Crystal & System & Method & Remark & Initial-state Bader charge of C (no core hole) [e] & Q$_{Bader}$ of C (final state, incl. core-hole charge) [e] & Adsorbate's uptake of Bader electrons in response to core ionisation (overstates the charge transfer) & Peak-to-peak variation of the initial-state carbon 1s shift among like atoms [eV] \\
\hline
clean TiN(100) & C atom (bonded to H and 2 C; one of 3 alike) of intact adsorbed Pt(MeCp)Me3, adsorbate coverage of 0.86 per nm² & r²SCAN on r²SCAN+rVV10 geometries & partly dissociated, with a bond stretched by over 18% & -0.22 & -1.31 & 0.59 & 0.09 \\